Calculations on IrN$_{3}$F$_{2}$ (Fdd2) with r2SCAN+rVV10 yield a magnetic moment of 0.00 μ_B/atom.

Calculations on Ag3SbSe4 (I-42m) with r2SCAN+rVV10 yield a formation energy per atom of -0.12 eV atom⁻¹.

With RPBE, we obtain for the (102) surface of Pt$_{2}$CdZn (P4/mmm) a RPBE ΔE$_{ads}$(*H) of -0.33 eV, a RPBE ΔE$_{ads}$(*S) of -0.92 eV and a RPBE adsorption energy of H relative to that of S of 0.58 eV.

With r2SCAN+rVV10, we obtain for AgZnAuSiS4 (I-4) a ρ of 5.39 g/cm³, an energy above the convex hull of competing phases of 69 meV per atom and a cohesive energy of 3.73 eV atom⁻¹.

Calculations on Pb$_{2}$Hf$_{3}$O$_{8}$ (C2/m) with HSE06 yield a theoretical E$_{gap}$ of 4.49 eV.

With DD-r2SCANH with spin-orbit coupling, we obtain for ZnSeO$_{3}$ (Pbca) a theoretical E$_{gap}$ of 7.12 eV.

Calculations on Na$_{3}$TlLa$_{4}$Se$_{8}$ (R$\bar{3}$m) with r²SCAN yield a formation energy per atom of -1.92 eV atom⁻¹.

With r²SCAN, we obtain for CaY4N4 (P2/m) a formation energy per atom of -1.64 eV atom⁻¹.

With r²SCAN, we obtain for In$_{2}$GaAlO$_{6}$ (P$\bar{6}$m2) a theoretical E$_{gap}$ of 2.51 eV.

Calculations on the (211) surface of Ni2B (I4/mcm) (no spin) with r²SCAN yield an E$_{vac}$ − E$_{F}$ of 5.23 eV.

With r2SCAN+rVV10, we obtain for K$_{2}$TlGaTe$_{4}$ (I$\bar{4}$2m) a magnetic moment of 0.00 μ_B/atom.

With r2SCAN+rVV10, we obtain for FeHfTe (F$\bar{4}$3m) a formation energy per atom of -0.37 eV atom⁻¹.

With r2SCAN+rVV10, we obtain for a neutral V$_{I}$ center in CaMgBiI (P3m1) (I-rich) a ΔE$_{f}$ of 3.69 eV.

Calculations on K9BaO(CN2)4F (P2) with r²SCAN yield a theoretical band gap including spin-orbit coupling of 3.23 eV.

Calculations on Na$_{2}$CaAu$_{3}$As$_{3}$ (R$\bar{3}$c) with r²SCAN yield a magnetic moment of 0.04 μ_B/atom.

With PBEsol, we obtain for the (210) surface of ε-FeSi (no spin) a surface energy of 2.74 J m-2.

Calculations on Co$_{2}$AlSb (P4/mmm) with r²SCAN (remark: the magnetic order is undecided) yield a magnetic moment of 0.00 μ_B/atom.

Calculations on the (22$\bar{1}$) surface of AgInSi$_{2}$O$_{6}$ (C2/c) with r²SCAN yield a surface energy of 1.04 J m-2.

Calculations on the (001) surface of YNi$_{3}$P$_{3}$ (I4/mmm) (no spin) with r²SCAN yield a surface energy of 0.87 J m-2.

With r2SCAN+rVV10, we obtain for CsRh$_{28}$Te$_{4}$ (P4/mmm) a volume of 17.9 Å³/atom.

With r²SCAN, we obtain for the (010) surface of La$_{2}$BeB$_{7}$ (Pmc2$_{1}$) a surface energy of 1.90 J m-2.

Calculations on ZnO (P6cc) with HSE06 yield a theoretical minimum direct energy gap of 2.74 eV, a ρ of 4.59 g/cm³ and an energy above the convex hull of competing phases of 100 meV per atom. In the lab, ZnO (P63mc) shows a density of 5.606 g/cm³ (bulk). In the lab, ZnO (wurtzite, P63mc) shows a band gap of 3.2 eV.

With HSE06, we obtain for Li$_{4}$Zn$_{3}$S$_{5}$ (P$\bar{4}$m2) a theoretical minimum direct energy gap of 3.59 eV.

With r2SCAN+U, we obtain for FeAsO$_{4}$ (P3$_{1}$21) a ρ of 3.66 g/cm³ and an energy above the convex hull of competing phases of 27 meV per atom. Experiment gives FeAsO4 (monoclinic, P21/c) a density of 4.32 g/cm³ (single crystal, specific gravity).